Calculations on the Σ3 (22-1)‖(001)[1-10] asymmetric tilt grain boundary in CsCl-type IrAl with r2SCAN yield a smallest distance between two Al atoms of 2.65 Å, a minimum Al–Ir separation of 2.46 Å and a smallest distance between two Ir atoms of 2.72 Å.